## bare monoclinic HfO2(001), surface O atom (bonded to 2 Hf, and to O of the adsorbate; 0.3 Å below the adsorbate-free surface's top heavy atom) beside adsorbed atomic O, coverage 0.95 per nm²
r2SCAN ΔSCF on r2SCAN+rVV10 geometries results
remark: its lab check passed, but had no case like this; the surface is metastable, as it has a lower form
O 1s CLS in the initial-state approximation, relative to the substrate peak: 1.53 eV